[PBEsol on r2SCAN geometries] an extra Mg atom in amorphous sp²-bonded BN, Fermi level at mid-gap (remark: not checked against measurements; the glass is a bond-switching model; no lower charge was tried; this method may prefer other sites): most stable charge state = 0.00 e
[r2SCAN+rVV10 on r2SCAN geometries] interstitial Zn in a-SiCN:H with 39 at.% H, EF = Eg/2 above the VBM (remark: not checked against measurements; the glass is a bond-switching model; no lower charge was tried): most stable charge state = 0.00 e
[HSE06 on r2SCAN geometries] indium(III) phosphide (space group F-43m), Si_In at the P core of the 30° Shockley partial dislocation, Burgers vector 1/6⟨112⟩, line along ⟨110⟩, glide plane (111), core structure: glide set, with its core atoms paired along the line, one defect per 16.7 Å of line (remark: not checked against measurements): most stable charge state (at the core, Fermi level at mid-gap) = 1 e, most stable charge state (in the bulk, Fermi level at mid-gap) = 1 e
[HSE06 on r2SCAN geometries] carbon (space group Fd-3m), C-site Sn at a full 60° dislocation, Burgers vector 1/2⟨110⟩, line along ⟨110⟩, glide plane (111), core structure: glide set, with a 5/7 ring and its core atoms paired along the line, one defect per 10.1 Å of line (remark: not checked against measurements): most stable charge state (at the core, Fermi level at mid-gap) = 0.00 e, most stable charge state (in the bulk, Fermi level at mid-gap) = 0.00 e, transition level above the bulk valence band (0/-1, at the core) = 3.02 eV, transition level above the bulk valence band (-1/-2, at the core) = 4.12 eV